DFT results

With DFT-r2SCAN, we obtain for interstitial O at the (211) twin boundary in C11b MoSi2 (one solute atom per 0.85 nm²) (remark: not checked against measurements) a segregation energy from an interstitial site in bulk MoSi2 (negative if bound) (most stable site) of -2.21 eV. Calculations on the C interstitial at the coincidence interface between tetragonal MoSi$_2$(110) and N-terminated TaN(0001) (WC structure) (areal solute density 1/0.71 nm⁻², commensurate 4:9 surface cells, θ = 0.1°, ε(TaN) = 2.8%, 2.5%) with RPBE (remark: not checked against measurements; an idealized interface, with no sites tried inside the TaN) yield a segregation energy from an interstitial site in bulk MoSi2 (negative if bound) (most stable site) of -3.44 eV. With RPBE, we obtain for interstitial C at the coincidence interface of tetragonal MoSi2(110) with TiN(001) (one solute atom per 1.06 nm², matched at 6:12 surface cells, rotated by 1.7°, TiN strained by 2.7% and -3.8%) (remark: not checked against measurements; an idealized interface, with no sites tried inside the TiN) a segregation energy from an interstitial site in bulk MoSi2 (negative if bound) (most stable site) of -3.20 eV.